Calculated properties

Q: What does MEAM (force field) give for Nb5Fe (P4/mmm)?
A: The C44 is 31.33 GPa, the Voigt-Reuss-Hill Poisson ratio ν_VRH is 0.401, the polycrystalline longitudinal sound velocity is 5.105 km/s, the polycrystalline shear wave velocity is 2.073 km/s and the Debye temperature from elastic constants is 272.6 K.

Task: estimate the PET-MAD-S 1.6 (machine-learned potential) result for CaAuAs (P-6m2).
Answer: C44 18.11 GPa, Voigt-Reuss-Hill Poisson ratio ν_VRH 0.307, polycrystalline longitudinal sound velocity 3.501 km/s, polycrystalline shear wave velocity 1.848 km/s and Debye temperature from elastic constants 217.0 K

Task: estimate the PET-OMat-S (machine-learned potential) result for Co4Ni (I4/m).
Answer: C44 139.2 GPa, maximum phonon frequency at Γ (simulation cell) 244.2 cm⁻¹, Voigt-Reuss-Hill Poisson ratio ν_VRH 0.263, polycrystalline longitudinal sound velocity 5.719 km/s, polycrystalline shear wave velocity 3.241 km/s and Debye temperature from elastic constants 485.0 K

Q: What does MACE-MPA-0 (machine-learned potential) give for Ti2VPt (P4/mmm)?
A: The C44 is 58.97 GPa, the Voigt-Reuss-Hill Poisson ratio ν_VRH is 0.332, the polycrystalline longitudinal sound velocity is 4.901 km/s, the polycrystalline shear wave velocity is 2.457 km/s and the Debye temperature from elastic constants is 329.6 K.

Q: What does PET-OMat-S (machine-learned potential) give for Zr3Ti3Si2P (P-62m)?
A: The C44 is 102.3 GPa, the Voigt-Reuss-Hill Poisson ratio ν_VRH is 0.250, the polycrystalline longitudinal sound velocity is 6.778 km/s, the polycrystalline shear wave velocity is 3.912 km/s and the Debye temperature from elastic constants is 500.9 K.

Q: What does SevenNet-l3i5 (machine-learned potential) give for Ti4WRu3 (P4/mmm)?
A: The C44 is 42.33 GPa, the Voigt-Reuss-Hill Poisson ratio ν_VRH is 0.390, the polycrystalline longitudinal sound velocity is 5.576 km/s, the polycrystalline shear wave velocity is 2.366 km/s and the Debye temperature from elastic constants is 322.5 K.

Q: What does PET-MAD-S 1.6 (machine-learned potential) give for Sc4Zn3Si (R-3m)?
A: The C44 is 36.94 GPa, the Voigt-Reuss-Hill Poisson ratio ν_VRH is 0.272, the polycrystalline longitudinal sound velocity is 5.434 km/s, the polycrystalline shear wave velocity is 3.043 km/s and the Debye temperature from elastic constants is 383.1 K.

Q: What does MACE-MPA-0 (machine-learned potential) give for LaYInGa (P4mm)?
A: The C44 is 31.99 GPa, the Voigt-Reuss-Hill Poisson ratio ν_VRH is 0.342, the polycrystalline longitudinal sound velocity is 3.537 km/s, the polycrystalline shear wave velocity is 1.734 km/s and the Debye temperature from elastic constants is 193.5 K.

Q: What does PET-OMat-S (machine-learned potential) give for CaAg3Si2 (P6/mmm)?
A: The C44 is 16.02 GPa, the Voigt-Reuss-Hill Poisson ratio ν_VRH is 0.354, the polycrystalline longitudinal sound velocity is 4.259 km/s, the polycrystalline shear wave velocity is 2.023 km/s and the Debye temperature from elastic constants is 250.3 K.

Task: estimate the SevenNet-l3i5 (machine-learned potential) result for BiAlO2S (P4mm).
Answer: C44 31.72 GPa, Voigt-Reuss-Hill Poisson ratio ν_VRH 0.310, polycrystalline longitudinal sound velocity 4.978 km/s, polycrystalline shear wave velocity 2.612 km/s and Debye temperature from elastic constants 348.5 K

Task: estimate the PET-OMAD-S (machine-learned potential) result for Be3ZnS2Se2 (R3m).
Answer: C44 42.69 GPa, Voigt-Reuss-Hill Poisson ratio ν_VRH 0.250, polycrystalline longitudinal sound velocity 6.030 km/s, polycrystalline shear wave velocity 3.481 km/s and Debye temperature from elastic constants 449.1 K

Task: estimate the SOGGA result for In2BP3 (I-4m2).
Answer: C44 46.91 GPa, Voigt-Reuss-Hill Poisson ratio ν_VRH 0.309, hardness (Vickers, empirical estimate) 5.852 GPa, polycrystalline longitudinal sound velocity 5.485 km/s, polycrystalline shear wave velocity 2.886 km/s and Debye temperature from elastic constants 355.0 K

Task: estimate the MACE-MPA-0 (machine-learned potential) result for CaRhP (I41md).
Answer: C44 30.35 GPa, Voigt-Reuss-Hill Poisson ratio ν_VRH 0.351, polycrystalline longitudinal sound velocity 5.215 km/s, polycrystalline shear wave velocity 2.501 km/s and Debye temperature from elastic constants 311.7 K

Task: estimate the PET-OMat-S (machine-learned potential) result for SrPdGa3 (I4mm).
Answer: C44 26.34 GPa, Voigt-Reuss-Hill Poisson ratio ν_VRH 0.329, polycrystalline longitudinal sound velocity 3.858 km/s, polycrystalline shear wave velocity 1.946 km/s and Debye temperature from elastic constants 234.6 K

Q: What does MACE-MPA-0 (machine-learned potential) give for In2CO (R-3m)?
A: The C44 is 17.79 GPa, the Voigt-Reuss-Hill Poisson ratio ν_VRH is 0.394, the polycrystalline longitudinal sound velocity is 4.652 km/s, the polycrystalline shear wave velocity is 1.949 km/s and the Debye temperature from elastic constants is 263.5 K.

Q: What does EAM (force field) give for Mg2ZrCu (P4/mmm)?
A: The C44 is 56.78 GPa, the Voigt-Reuss-Hill Poisson ratio ν_VRH is 0.354, the polycrystalline longitudinal sound velocity is 5.635 km/s, the polycrystalline shear wave velocity is 2.680 km/s and the Debye temperature from elastic constants is 335.2 K.

Task: estimate the PET-OMat-S (machine-learned potential) result for Ti2GaC (R3m).
Answer: C44 79.79 GPa, Voigt-Reuss-Hill Poisson ratio ν_VRH 0.224, polycrystalline longitudinal sound velocity 6.888 km/s, polycrystalline shear wave velocity 4.106 km/s and Debye temperature from elastic constants 563.4 K

Q: What does PET-OMAD-S (machine-learned potential) give for LaRhSn3 (I4mm)?
A: The C44 is 2.82 GPa, the Voigt-Reuss-Hill Poisson ratio ν_VRH is 0.431, the polycrystalline longitudinal sound velocity is 3.440 km/s, the polycrystalline shear wave velocity is 1.201 km/s and the Debye temperature from elastic constants is 140.3 K.

Q: What does MACE-MPA-0 (machine-learned potential) give for CaIrRhO6 (P312)?
A: The C44 is 31.10 GPa, the Voigt-Reuss-Hill Poisson ratio ν_VRH is 0.327, the polycrystalline longitudinal sound velocity is 4.878 km/s, the polycrystalline shear wave velocity is 2.471 km/s and the Debye temperature from elastic constants is 346.9 K.

Q: What does MACE-MPA-0 (machine-learned potential) give for Ti3WNi2 (P4/mmm)?
A: The C44 is 46.98 GPa, the Voigt-Reuss-Hill Poisson ratio ν_VRH is 0.362, the polycrystalline longitudinal sound velocity is 5.032 km/s, the polycrystalline shear wave velocity is 2.339 km/s and the Debye temperature from elastic constants is 322.3 K.

Q: What does DFT-HSE06 give for VGeAs (I4mm)?
A: The C44 is 140.0 GPa, the Voigt-Reuss-Hill Poisson ratio ν_VRH is 0.153, the polycrystalline longitudinal sound velocity is 6.472 km/s, the polycrystalline shear wave velocity is 4.143 km/s and the Debye temperature from elastic constants is 557.9 K.

Q: What does DFT-PBEsol give for Mg2CdZnSe4 (I-42m)?
A: The C44 is 24.43 GPa, the Voigt-Reuss-Hill Poisson ratio ν_VRH is 0.350, the polycrystalline longitudinal sound velocity is 4.149 km/s, the polycrystalline shear wave velocity is 1.995 km/s, the Debye temperature from elastic constants is 226.6 K and the hole eff. mass (directional harmonic avg.) is 0.333 m₀.

Task: estimate the PET-OMat-S (machine-learned potential) result for NaIrS2 (P-3m1).
Answer: C44 23.29 GPa, Voigt-Reuss-Hill Poisson ratio ν_VRH 0.279, polycrystalline longitudinal sound velocity 4.385 km/s, polycrystalline shear wave velocity 2.427 km/s and Debye temperature from elastic constants 304.8 K

Task: estimate the PET-MAD-S 1.6 (machine-learned potential) result for ScPdCu (I4mm).
Answer: C44 50.49 GPa and Voigt-Reuss-Hill Poisson ratio ν_VRH 0.315